At the HSE06 on r2SCAN geometries level, a Ga atom (neighbours O at 1.87, 1.88 and 1.91 Å; H at 1.52 Å; nearest metal Ga at 2.89 Å; 1.52 Å from the defect) at interstitial H (charge -1; as H on metal; nearest metals Ga at 1.5 Å, Zn at 2.5 Å, In at 2.6 Å, Zn at 2.9 Å and In at 3.3 Å) in amorphous InGaZnO4 generated with a cooling rate of 270 K/ps (remark: such values missed their lab check; a learned potential made the glass; usually not the lowest form at this charge) shows a nuclear quadrupole coupling constant C_Q of ⁷¹Ga of -36.6 MHz and a η_Q of 0.55.